Simulation summary

compound	system	theory	product-state bond length of the newly formed Si–O bond [Å]
α-cristobalite SiO2(101) with 4.9 single silanols per nm²	reaction O-Si(OEt)3* + H2O + H2O → O-Si(OH)(OEt)2* + EtOH + H2O (co-reactant's ligand exchange; following O-H* + Si(OEt)4 → O-Si(OEt)3* + EtOH; the grafted Si is bonded to one O of the surface), 1.63 nm² cell	r2SCAN+rVV10	1.62